Simulation summary

DFT (r2SCAN) run on O-modified TiN(100) (N → 2 O, 5.6 per nm²), initially bare, recoil ejection of TiO from the surface, kick along the outward normal to the group TiO as a whole with ligands that it shared with its neighbours, which has 1 Ti-N, 3 Ti-O and 1 O-Ti bonds to the surface and whose Ti is outermost, 0.71 nm² cell at 0 K finished: mean Bader charge of the N bonded to it (before the kick) = -1.65 e, mean Bader charge of the O bonded to it (before the kick) = -1.04 e, mean Bader charge of the Ti bonded to it (before the kick) = 1.92 e